Simulation summary

Q: What does r2SCAN + SOC give for n-type carriers in CaTe₄Y₂ (P2/m, monoclinic) (remark: The undoped crystal's own electrons and holes change the coefficient by 10 μV/K or more up to 10¹⁹ per cm³ at 900 K, and the second set's often at heavier doping and lower temperature too. Those values hang on the gap, and on giving electrons and holes the same relaxation time. r2SCAN usually makes a gap too narrow. HSE06 gives these bands a gap of 0.90 eV)?
A: The thermoelectric power at room temperature and a carrier density of 1e+18 cm⁻³ is -428 μV/K, the thermoelectric power at room temperature and a carrier density of 1e+19 cm⁻³ is -237 μV/K, the thermoelectric power at room temperature and a carrier density of 1e+20 cm⁻³ is -98 μV/K and the thermoelectric power at room temperature and a carrier density of 1e+21 cm⁻³ is -34 μV/K.